Calculated properties

InScAl3N5 (R3m), -1.2% uniaxial strain along [0001]
functional: r²SCAN+D3(BJ)+SOC
strain energy per atom: 1.876 meV atom⁻¹
uniaxial tensile stress (negative in compression): -4.127 GPa

ordered Ta<sub>0.5</sub>Nb<sub>0.5</sub>As<sub>2</sub> (Cm), +3% [001] uniaxial strain
functional: WC
strain energy per atom: 11.50 meV atom⁻¹
uniaxial tensile stress (negative in compression): 6.909 GPa

Al1 As2 Ga2 P1 (I-4m2), +0.8% isotropic strain within the (001) plane
functional: LDA
strain energy per atom: 1.033 meV atom⁻¹
average in-plane stress (σ<sub>xx</sub> + σ<sub>yy</sub>)/2 (tensile > 0): 0.976 GPa

wurtzite cadmium(II) telluride, [11-20]–[1-100] shear strain: +4.5%
functional: LDA
strain energy per atom: 2.675 meV atom⁻¹
τ<sub>shear</sub>: 0.574 GPa

SnSiO4 (I-4), -2.4% uniaxial strain along [100]
functional: LDA
strain energy per atom: 0.670 meV atom⁻¹
uniaxial tensile stress (negative in compression): -0.537 GPa

La2 Na1 O6 Ta1 (P2<sub>1</sub>/c), [010]–[100] shear strain: +1.5%
functional: r²SCAN
strain energy per atom: 0.549 meV atom⁻¹
τ<sub>shear</sub>: 0.845 GPa

Ag1 Ga2 Li1 Te4 (I-4), +1.2% [110] uniaxial strain
functional: vdW-DF3-opt1
strain energy per atom: 0.461 meV atom⁻¹
uniaxial tensile stress (negative in compression): 0.457 GPa

NiAs-type BaO (P63/mmc), +1% biaxial strain in the (10-10) plane
functional: PET-OMAD-S+D3(BJ) (machine-learned potential)
strain energy per atom: 1.540 meV atom⁻¹
average in-plane stress (σ<sub>xx</sub> + σ<sub>yy</sub>)/2 (tensile > 0): 1.260 GPa

O2 S2 Sb4 Se1 Te1 (Cm), +1% [010] uniaxial strain
functional: r²SCAN+D3(BJ)
strain energy per atom: 0.711 meV atom⁻¹
uniaxial tensile stress (negative in compression): 0.962 GPa

Li1 Na1 O4 Si1 Sr1 (I-4), -3% isotropic strain within the (001) plane
functional: GGA-PBEsol
strain energy per atom: 9.372 meV atom⁻¹
average in-plane stress (σ<sub>xx</sub> + σ<sub>yy</sub>)/2 (tensile > 0): -4.038 GPa

AuSn2 (Pnnm), +1.5% biaxial strain in the (010) plane
functional: rev-vdW-DF2
remark: doubtful
strain energy per atom: 3.065 meV atom⁻¹

C1 Ga2 S1 (I-42d), (100) plane strained biaxially by -3.6%, remaining dimensions unchanged
functional: GGA-PBEsol
remark: doubtful: two programs disagree under PBEsol
strain energy per atom: 35.40 meV atom⁻¹